[r2SCAN+U] Cr3Sb(PO4)6 (P1): bulk modulus K = 66 GPa
[r2SCAN+U+rVV10] TlBaFe2Br8 (P1): average Bader volume of Tl = 31.9 Å³, average Bader volume of Ba = 27.3 Å³, average Bader volume of Fe = 13.3 Å³, average Bader volume of Br = 39.8 Å³